Calculated properties

According to hybrid DFT (HSE06), rhombohedral Ga2O6Sr3 (R-3c, no. 167) has a unit-cell parameter a of 9.865 Å, a unit cell dimension c of 12.30 Å, a mass per unit volume of 4.788 g/cc and a mean distance to the closest neighbouring atom of 1.964 Å. According to PET-OMAD-S (machine-learned potential), tetragonal Ca3Y (P4/nmm, no. 129) has a ΔHf of 0.0 eV per atom. According to DFT (r2SCAN), Pd3Si4 (C2/m) (+3% biaxial strain in the (100) plane, other dimensions held) has a mean distance to the closest neighbouring atom of 2.486 Å, a minimum first-shell distance around Pd of 2.499 Å and a maximum first-shell bond length around palladium of 2.794 Å. At the AM05 level, In4Al3P5Bi2 (R3m) (remark: doubtful: it includes the strain energy of another functional's geometry) shows a ΔHf of -0.1 eV per atom. According to LAK, hexagonal La2O3 (uniaxially strained by -2% along [11-20]) (remark: doubtful) has an electron band mass of 1.36 m_0. According to DFT (r2SCAN), cubic AlAuNi2 (F-43m, no. 216) has a ΔHf of -0.3 eV per atom. According to DFT (r2SCAN), orthorhombic ordered Au2Al0.5Ga0.5 (Pmc21, no. 26) has a unit-cell parameter a of 3.271 Å, a lattice parameter b of 9.025 Å, a unit cell dimension c of 6.892 Å, a mass per unit volume of 14.44 g/cc and a mean distance to the closest neighbouring atom of 2.608 Å. At the PET-OMat-S (machine-learned potential) level, hexagonal PTa (P-6m2, no. 187) shows a Voigt–Reuss–Hill shear modulus of 126.6 GPa, a Hill-averaged Young's modulus of 313.0 GPa, a ΔE relative to I41md of 3.73 meV/atom, a Poisson's ratio (Voigt–Reuss–Hill average) of 0.236, a polycrystalline P-wave velocity of 5.760 km s⁻¹ and an aggregate shear-wave velocity VS of 3.387 km s⁻¹. According to SCAN, rhombohedral AgBrMg2O6 (R3, no. 146) (constrained to the Mg2AgO6I lattice) has a mean density of states in a window of roughly ±0.2 eV centred on EF of 0.885 states/eV per atom. According to vdW-DF2, orthorhombic C2H10N2S5 (P21212, no. 18) (remark: doubtful: it includes the strain energy of another functional's geometry) has a ΔHf of -0.1 eV per atom. At the DFT-PBEsol level, Fe3Cu4 (R3) (+1.5% biaxial strain in the (10-10) plane) shows an average volume per atom of 11 Å³/atom. According to DFT (r2SCAN), rhombohedral Cd4Mg3Se7 (R3m, no. 160) has an electron band mass of 0.16 m_0. According to MS0, Ag2HgSiSe2Te2 (Pm) (remark: doubtful: the gap is so narrow that the bands may be crossed or inverted) has a calculated min. direct gap of 0.064 eV. At the DD-RSH-CAM level, tetragonal Li2O4U (I4/mmm, no. 139) shows a calculated Eg of 6.3 eV. At the DFT-PBEsol level, cubic Cs2I6Ru (Fm-3m, no. 225) shows a ΔHf of -0.9 eV per atom. At the EAM (force field) level, rhombohedral Al4CoCu2 (R-3m, no. 166) (remark: doubtful: it relaxed to a cell whose proportions differ from the given one's by over 8%) shows an average volume per atom of 15 Å³/atom.